Calculated properties

* C dangling bond (backed by three Si, a C adatom over a second-layer C) with added F near the interface of nitrided SiO2 on the polar faces of 4H-SiC, 0.4 Å into the amorphous SiO2 from interface 1, the Si face, (0001), of 4H-SiC against nitrided SiO2: TASK (remark: one site in one model; shallow levels aren't counted; a lower structure may be missing) stable charge state across the 4H-SiC band gap 0.00 e